Within RPBE, one added atom of germanium in NiSi2 in Fm-3m (having taken the site of one Si, which it pushed off) (remark: not checked against measurements; a lower pair with a displaced host atom isn't counted; the real crystal may never be dilute in its defects; may not be converged with the cell's size) is found to have a formation energy relative to that of Ge's most stable site (extreme Ni-rich limit, where a native defect costs no energy) of 3.55 eV, a formation energy relative to that of Ge's most stable site (extreme Si-rich limit, where a native defect costs no energy) of 2.90 eV and a formation energy relative to that of Ge's most stable site (chemical potentials midway between their two extremes) of 3.22 eV.